DFT results

r²SCAN+rVV10 run on one Pd atom on free-standing monolayer 1T-ZrS2 with one S vacancy in the upper face (remark: not checked against measurements) finished: barrier to pass through the sheet from where it lands (from above) = 2.09 eV, barrier to pass through the sheet from where it lands (from below) = 1.37 eV
r²SCAN+rVV10 run on isolated Pd atom on free-standing monolayer 1H-MoS2 with one Nb-for-Mo substitution (remark: not checked against measurements) finished: barrier to pass through the sheet from where it lands = 5.13 eV
r²SCAN+rVV10 run on one Li atom on free-standing monolayer 1H-WS2 with O in place of one S of the upper face (remark: not checked against measurements) finished: barrier to pass through the sheet from where it lands (from above) = 5.40 eV, barrier to pass through the sheet from where it lands (from below) = 5.01 eV
RPBE on r²SCAN+rVV10 geometries run on single W adatom on free-standing pristine monolayer h-BN under 6% biaxial tensile strain (remark: not checked against measurements; assumes that the spin changes freely) finished: barrier to pass through the sheet from where it lands = 2.20 eV
RPBE on r²SCAN+rVV10 geometries run on single Cu atom on free-standing monolayer 1H-MoSe2 with one Se of the top layer substituted by O (remark: not checked against measurements; the path crosses beside the opening) finished: barrier to pass through the sheet from where it lands (from above) = 2.17 eV, barrier to pass through the sheet from where it lands (from below) = 2.21 eV
rev-vdW-DF2 on r²SCAN+rVV10 geometries run on single Hf atom on free-standing graphene with a divacancy whose rim is decorated with one H on each of its 4 atoms (remark: not checked against measurements; leaving the opening costs more) finished: barrier to pass through the sheet from where it lands = 1.21 eV
rev-vdW-DF2 run on single Bi adatom on a free-standing pristine 1H-TaS2 monolayer (remark: not checked against measurements) finished: barrier to pass through the sheet from where it lands = 5.70 eV
r²SCAN+rVV10 run on Fe adatom on freestanding h-BN (monolayer) with a four-atom pore, made by removing one N and its three neighbours, with all 6 rim atoms replaced by O (remark: not checked against measurements) finished: barrier to pass through the sheet from where it lands = 0.72 eV
HSE06+rVV10 on r²SCAN+rVV10 geometries run on Na adatom on a free-standing 1T-PtS2 monolayer with a nearest-neighbour S divacancy across the layer, one vacancy in the top and one in the bottom face (remark: not checked against measurements; the empty opening is metastable) finished: barrier to pass through the sheet from where it lands = 2.46 eV
r²SCAN+rVV10 run on one Al atom on free-standing monolayer 1H-WSe2 with O in place of one Se of the upper face (remark: not checked against measurements) finished: barrier to pass through the sheet from where it lands (from above) = 3.08 eV, barrier to pass through the sheet from where it lands (from below) = 2.23 eV
HSE06+rVV10 on r²SCAN+rVV10 geometries run on isolated Cu atom on free-standing monolayer 1H-MoS2 containing a tilt grain boundary of misorientation angle 21.8° made of 5- and 7-membered rings with Mo-Mo homoelemental bonds (remark: not checked against measurements; leaving the opening costs more) finished: barrier to pass through the sheet from where it lands = 1.14 eV, barrier to pass through the sheet from its deepest site = 1.18 eV
rev-vdW-DF2 on r²SCAN+rVV10 geometries run on single rhodium adatom on suspended monolayer SnS2 (1T polytype) without defects (remark: not checked against measurements) finished: barrier to pass through the sheet from where it lands = 1.97 eV
r²SCAN+rVV10 run on one Ru atom on free-standing pristine monolayer 1T-PtS2 (remark: not checked against measurements; may not be converged; a trap on the path costs more to leave; assumes that the spin changes freely) finished: barrier to pass through the sheet from where it lands = 1.45 eV
HSE06+rVV10 on r²SCAN+rVV10 geometries run on one Co atom on free-standing monolayer GaS with one S vacancy in the upper face (remark: not checked against measurements; a trap on the path costs more to leave; from below, a trap on the path costs more to leave; leaving the opening costs more) finished: barrier to pass through the sheet from where it lands (from above) = 1.45 eV, barrier to pass through the sheet from where it lands (from below) = 0.76 eV
r²SCAN+rVV10 run on single Co adatom on a free-standing pristine 1H-MoTe2 monolayer (remark: not checked against measurements; a trap on the path costs more to leave) finished: barrier to pass through the sheet from where it lands = 0.91 eV
RPBE on r²SCAN+rVV10 geometries run on single Fe atom on free-standing monolayer 1H-MoS2 with one S of the top layer substituted by O (remark: not checked against measurements) finished: barrier to pass through the sheet from where it lands (from above) = 2.87 eV, barrier to pass through the sheet from where it lands (from below) = 3.10 eV
rev-vdW-DF2 on r²SCAN+rVV10 geometries run on one Ta atom on free-standing monolayer 1H-WS2 with two neighbouring empty S columns (remark: not checked against measurements; leaving the opening costs more) finished: barrier to pass through the sheet from where it lands = 2.58 eV
RPBE on rev-vdW-DF2 geometries run on single Na atom on freestanding 1H-NbS2 monolayer with an S divacancy formed by removing the top and bottom S atoms of one column (remark: not checked against measurements; a trap on the path costs more to leave) finished: barrier to pass through the sheet from where it lands = 2.84 eV
RPBE on r²SCAN+rVV10 geometries run on one Pb adatom on free-standing graphene containing a V3 triple vacancy (remark: not checked against measurements; leaving the opening costs more) finished: barrier to pass through the sheet from where it lands = 2.35 eV
HSE06+rVV10 on r²SCAN+rVV10 geometries run on one Ru atom adsorbed on 4% biaxially tensile-strained free-standing pristine monolayer 1H-WSe2 (remark: not checked against measurements; a trap on the path costs more to leave) finished: barrier to pass through the sheet from where it lands = 0.52 eV
rev-vdW-DF2 on r²SCAN+rVV10 geometries run on one Sn atom on unsupported perfect graphene (remark: not checked against measurements) finished: barrier to pass through the sheet from where it lands = 10.52 eV
HSE06+rVV10 on r²SCAN+rVV10 geometries run on single Cu atom on suspended single-layer 1T-HfSe2 with one V_Se in the top face (remark: not checked against measurements) finished: barrier to pass through the sheet from where it lands (from above) = 1.16 eV, barrier to pass through the sheet from where it lands (from below) = 0.42 eV
rev-vdW-DF2 on r²SCAN+rVV10 geometries run on one Cl atom on free-standing pristine monolayer 1H-WS2 (remark: r2SCAN+rVV10 missed the one such barrier measured; the atom probably desorbs more easily than it passes; partly strain, at r2SCAN+rVV10's lattice constant) finished: barrier to pass through the sheet from where it lands = 8.18 eV
HSE06+rVV10 on r²SCAN+rVV10 geometries run on single Ag atom on suspended single-layer 1T-HfS2 with one V_S in the top face (remark: not checked against measurements) finished: barrier to pass through the sheet from where it lands (from above) = 3.37 eV, barrier to pass through the sheet from where it lands (from below) = 1.22 eV
RPBE on r²SCAN+rVV10 geometries run on Au single atom + 21.8° 5/7 tilt GB (N-N bonds) in free-standing h-BN monolayer (remark: not checked against measurements) finished: barrier to pass through the sheet from where it lands (from above) = 3.66 eV, barrier to pass through the sheet from where it lands (from below) = 3.81 eV
r²SCAN+rVV10 run on one Ag atom on a suspended 1H-MoS2 monolayer having a single upper-face S vacancy, with 2% biaxial tensile strain (remark: not checked against measurements) finished: barrier to pass through the sheet from where it lands (from above) = 4.99 eV, barrier to pass through the sheet from where it lands (from below) = 3.57 eV
rev-vdW-DF2 on r²SCAN+rVV10 geometries run on lone Mo adatom on a suspended 1H-MoS2 sheet, one layer thick, strained 6% in biaxial tension, with two nearest S vacancies on opposite surfaces (remark: not checked against measurements; assumes that the spin changes freely; leaving the opening costs more) finished: barrier to pass through the sheet from where it lands = 0.93 eV
rev-vdW-DF2 on r²SCAN+rVV10 geometries run on lone nickel atom on a free-standing one-layer 1H-MoTe2 membrane with one missing Te atom in the top face (remark: not checked against measurements) finished: barrier to pass through the sheet from where it lands (from above) = 0.88 eV, barrier to pass through the sheet from where it lands (from below) = 0.16 eV
rev-vdW-DF2 on r²SCAN+rVV10 geometries run on lone rhodium atom on a free-standing one-layer GaSe membrane with one missing Se atom in the top face (remark: not checked against measurements; from below, a trap on the path costs more to leave; leaving the opening costs more) finished: barrier to pass through the sheet from where it lands (from above) = 2.10 eV, barrier to pass through the sheet from where it lands (from below) = 0.22 eV
rev-vdW-DF2 on r²SCAN+rVV10 geometries run on In adatom on a free-standing 1T-HfSe2 monolayer with a nearest-neighbour Se divacancy across the layer, one vacancy in the top and one in the bottom face (remark: not checked against measurements; may not be converged; the empty opening is metastable) finished: barrier to pass through the sheet from where it lands = 0.83 eV
r²SCAN+rVV10 run on one Al atom on free-standing monolayer 1H-MoS2 with Re in place of one Mo (remark: not checked against measurements) finished: barrier to pass through the sheet from where it lands = 2.67 eV
HSE06+rVV10 on r²SCAN+rVV10 geometries run on one Re atom on free-standing graphene with a 21.8° tilt boundary of pentagons and heptagons (remark: not checked against measurements; assumes that the spin changes freely) finished: barrier to pass through the sheet from where it lands = 3.51 eV